With r2SCAN+rVV10, we obtain for CuAu(101) on Al-ended V2AlC(0001) (211 MAX structure) an interface separation energy of 3.26 J/m2, a min(W_sep, 2γ_metal) of 2.81 J/m2, a Young contact angle θ_Y of 0 deg and a metal–substrate distance of 2.04 Å.
With r2SCAN+rVV10, we obtain for cubic LuRh2(100) on top of WC-type MoP(10-10) a work of separation per unit area of 3.74 J/m2, a minimum distance across the interface d_min of 2.23 Å and a ΔΦ (film relative to the substrate) of -0.897 eV.
Calculations on fluorite-type PtIn2(110) on top of tetragonal Ba2ZnN2(110) with r2SCAN+rVV10 (remark: this method failed a lab check: work of separation) yield a work of separation per unit area of 0.845 J/m2.
Calculations on rhombohedral GeTe(11-20) on top of cubic BN(100) with r2SCAN+rVV10 yield a work of separation per unit area of 0.925 J/m2 and a minimum distance across the interface d_min of 1.89 Å.
Calculations on the a-SiO2/a-HfO2 heterostructure with a ternary oxide interlayer of 75 cation% V and 25 cation% Zr with r2SCAN (remark: a learned potential made the glass) yield a change in threshold voltage of -0.141 V, an increase in total thickness (Δd) of 3.39 Å and a formation energy per cation from the crystalline oxide of -0.094 eV.
With r2SCAN+rVV10, we obtain for α-Al(111) on top of orthorhombic SrZnO2(001) a minimum distance across the interface d_min of 1.82 Å and an interface dipole potential step ΔV of 1.31 eV.
With r2SCAN+rVV10, we obtain for tetragonal MoSi2(110) on top of rhombohedral MgTiO3(0001) (remark: this method failed a lab check: work of separation) a work of separation per unit area of 0.771 J/m2.
Calculations on fcc Au(111) on top of tetragonal NbP(101) with r2SCAN+rVV10 yield a work of separation per unit area of 2.47 J/m2, a minimum distance across the interface d_min of 2.35 Å and a ΔΦ (film relative to the substrate) of 0.784 eV.
With r2SCAN+rVV10, we obtain for P6/mmm NdGa2(0001) on P6/mmm LaGa2(0001), fit 4 a work of separation per unit area of 3.22 J/m2, a minimum distance across the interface d_min of 3.26 Å and a ΔΦ (film relative to the substrate) of -0.864 eV.
With r2SCAN+D4, we obtain for the yttrium bismuth telluride YBiTe3 in R3m, #160 an incompressibility of 27 GPa.
With r2SCAN+rVV10, we obtain for β-Mo2N(101) on top of cubic BN(110) (remark: this method failed a lab check: work of separation) a work of separation per unit area of 2.53 J/m2.
With r2SCAN+rVV10 with HSE06 band edges, we obtain for cubic CaS(100) covered by hexagonal Re(10-10) (remark: this method failed a lab check: a barrier's change between two metals on one substrate) an n-type barrier height of 0.983 eV and a p-type barrier height of 2.41 eV.
Calculations on rhombohedral NaBiO3(0001) on a hexagonal AlN(11-20) substrate with r2SCAN+rVV10 with HSE06 band edges yield a barrier height for holes going from the film to the substrate of -1.78 eV and a barrier height for electrons going from the substrate to the film of -4.79 eV.
With r2SCAN+rVV10, we obtain for P42/mnm TaO2(100) on P-3m1 SnSe2(0001) (remark: this method failed a lab check: work of separation) a work of separation per unit area of 0.720 J/m2.
With r2SCAN+rVV10, we obtain for intermetallic SrSc4Pt5 in R-3m, #166 an E_f of -1.19 eV per atom.
With r2SCAN+rVV10, we obtain for zircon-type ZrSiO4(110) on top of monoclinic Ga2O3(100) a work of separation per unit area of 0.670 J/m2, a minimum distance across the interface d_min of 2.02 Å and an interface dipole potential step ΔV of -0.110 eV.